- a-HfO₂ terminated by OH at an areal density of 6.7 nm⁻², band of the bend of OH bonded to two Hf (the 5th highest in wavenumber of 7 such; 2 modes per cell) at the reacting site after the step O-HfCl3* + H2O → O-HfCl2(OH)* + HCl (earlier: HfCl4 binds at O-H and loses Cl as HCl), cell covering 1.2 square nanometres: r2SCAN+rVV10 (remark: such values missed their lab check in r2SCAN+rVV10; one small patch, and a learned potential made the glass; the product may have lower forms) harmonic wavenumber of the band's lowest mode 719 cm-1, harmonic wavenumber of the band's highest mode 748 cm-1, harmonic wavenumber (as seen by a field normal to the surface) 741 cm-1, harmonic wavenumber (as seen by a field parallel to the surface) 747 cm-1